DFT results

kesterite-type Cu2ZnGeS4, germanium-on-zinc antisite defect; r2SCAN with HSE06 band edges (remark: further charges may be stable); (+2/+1) level relative to the valence band maximum: 0.67 eV; (+2/+1) level's depth below the conduction band minimum: 1.23 eV; (+1/0) level relative to the valence band maximum: 0.92 eV; (+1/0) level's depth below the conduction band minimum: 0.98 eV
tantalum iridium telluride (TaIrTe4) [Pmn21], dilute Ge dopant; r2SCAN+rVV10 (remark: it replaces Te; with a chemical potential of -0.25 eV for the replaced atom); heat of solution with respect to the pure elemental solute: 0.40 eV
lanthanum copper silicide (LaCu2Si2) [I4/mmm], neutral lanthanum vacancy, La-rich chemical potentials; r2SCAN; formation energy: 5.1 eV
thallium copper tantalum sulfide (Tl3Cu3Ta2S8) [C2], magnesium dopant on a copper site, Wyck. 4c, x/a = 0.13, y/b = 0.25, z/c = 0.68; DD-RSH-CAM (remark: further charges may be stable); (+1/0) level relative to the valence band maximum: 2.64 eV; (+1/0) level's depth below the conduction band minimum: 0.46 eV; (0/−1) level relative to the valence band maximum: 2.94 eV; (0/−1) level's depth below the conduction band minimum: 0.16 eV